1. MgZrIrRh (No. 111): HSE average DOS within approximately ±0.4 eV of the Fermi level 0.230 states/eV per atom
2. CuInSnTeSe₃ (No. 1): r²SCAN mean atomic volume 28.4 A^3/atom